AgAlO2 (space group P63/mmc), (10-10) surface, 10.0 Å film | HISS | ionization potential 6.28 eV
AgGaS2 (space group Pmn21), (100) surface, 7.8 Å film | v2-sregTM | ionization potential 5.81 eV
Li<sub>2</sub>PbGeSe<sub>4</sub> (space group I-42m, tetragonal), (100) face, 10.3 Å film | optPBE-vdW | ionization potential 6.00 eV
GaAl2PSb2 (space group Imm2), (100) surface, 4.2 Å film | DFT-PBEsol | ionization potential 5.31 eV
CaBi<sub>2</sub>O<sub>6</sub> (space group P-31m, trigonal), (11-20) face, 8.3 Å film | SCAN+rVV10 | ionization potential 7.47 eV
KHfO3 (space group C2/c), (001) surface, 8.3 Å film | DFT-HSE06 | ionization potential 6.40 eV
Sr<sub>2</sub>GeAsSb (space group P-1, triclinic), (100) face, 13.5 Å film | DFT-HSE06 | ionization potential 3.76 eV
Be<sub>2</sub>HgZn<sub>3</sub>S<sub>6</sub> (space group C2, monoclinic), (100) face, 11.1 Å film | sX-LDA | ionization potential 6.76 eV
Pb<sub>5</sub>Se<sub>4</sub>Te (space group I4/mmm, tetragonal), (110) face, 12.4 Å film | DFT-PBEsol | ionization potential 4.40 eV
InAlSb<sub>2</sub> (space group R3m, rhombohedral), (11-20) face, 4.5 Å film | HSE06@PBE | ionization potential 5.29 eV
BaCaAsF (space group P4/nmm, tetragonal), (101) face, 8.4 Å film | TASK (remark: doubtful: the cells may differ in a second way, such as a distortion that only some of them made, so their differences needn't come from the stated change) | ionization potential 3.20 eV
LaTlSSe (space group R3m), (11-20) surface, 10.7 Å film | DFT-PBEsol | ionization potential 4.09 eV